band alignment in G0W0 (on r2SCAN's bands) run on PrBi2O4Cl (P4/mmm), (100) surface, against: CdTe (remark: 4f levels left out) finished: quasiparticle ionisation energy (IE) from G_0W_0 = 6.48 eV, electron affinity from one-shot GW = 3.89 eV, G₀W₀ CBO vs. CdTe = 0.60 eV, hole barrier height Φ_h from CdTe (G0W0) = 0.19 eV, limiting band-offset barrier for carriers from CdTe (G₀W₀) = 0.19 eV
band alignment in G0W0 (on r2SCAN's bands) run on (10-14)-oriented PbCaTe2 surface (No. 166), against: Si finished: quasiparticle ionisation energy (IE) from G_0W_0 = 5.22 eV, electron affinity from one-shot GW = 2.86 eV, ΔE_c relative to Si (G₀W₀, lowest-energy surface) = 1.76 eV, energy barrier for hole injection from silicon at the most stable face in one-shot GW = -0.72 eV, minimum band offset relative to Si (G0W0) = -0.72 eV
band alignment in G0W0 (on r2SCAN's bands) run on (001)-oriented MoSmO4Cl surface (No. 12) (remark: 4f levels left out) finished: quasiparticle ionisation energy (IE) from G_0W_0 = 9.91 eV
band alignment in G0W0 (on r2SCAN's bands) run on (010)-oriented InYSe3 surface (No. 36) finished: quasiparticle ionisation energy (IE) from G_0W_0 = 7.19 eV, E_vac − E_CBM (G0W0, most stable face) = 4.58 eV
band alignment in G0W0 (on r2SCAN's bands) run on (0001)-oriented α-gallium germanium telluride surface finished: quasiparticle ionisation energy (IE) from G_0W_0 = 5.23 eV, electron affinity from one-shot GW = 4.12 eV
G0W0 from r2SCAN, with the vacuum from r2SCAN run on (110)-oriented Al2MgGeN4 surface (No. 31) finished: quasiparticle ionisation energy (IE) from G_0W_0 = 6.81 eV, electron affinity from one-shot GW = 1.33 eV
band alignment in G0W0 (on r2SCAN's bands) run on MgBe2Te3 (Cc), (101) surface finished: quasiparticle ionisation energy (IE) from G_0W_0 = 6.55 eV, electron affinity from one-shot GW = 3.18 eV, conduction-band margin for H₂ generation at pH 7 from one-shot GW = 0.84 eV, OER overpotential χ(O₂) supplied by the G₀W₀ valence band edge at pH 7 = 1.30 eV, min(HER margin, OER margin) at pH = 7 (G0W0, lowest-energy facet) = 0.84 eV
band alignment in G0W0 (on r2SCAN's bands) run on (010)-oriented TbSeBr surface (No. 59) (remark: 4f levels left out) finished: quasiparticle ionisation energy (IE) from G_0W_0 = 7.24 eV, electron affinity from one-shot GW = 3.20 eV
band alignment in G0W0 (on r2SCAN's bands) run on diaspore (aluminium oxide hydroxide) (No. 62), (100) surface plane finished: quasiparticle ionisation energy (IE) from G_0W_0 = 8.92 eV, E_vac − E_CBM (G0W0, most stable face) = -0.38 eV
band alignment in G0W0 (on r2SCAN's bands) run on (11-20)-oriented Mg2BaP2 surface (No. 164) finished: quasiparticle ionisation energy (IE) from G_0W_0 = 4.91 eV, electron affinity from one-shot GW = 2.77 eV
band alignment in G0W0 (on r2SCAN's bands) run on (010)-oriented AlLa3O6 surface (No. 36) finished: quasiparticle ionisation energy (IE) from G_0W_0 = 6.78 eV, electron affinity from one-shot GW = -0.09 eV
band alignment in G0W0 (on r2SCAN's bands) run on GaAlCl4 (Pnna), (001) surface (remark: about 0.7 eV less on a face of like energy) finished: quasiparticle ionisation energy (IE) from G_0W_0 = 9.02 eV, E_vac − E_CBM (G0W0, most stable face) = 2.21 eV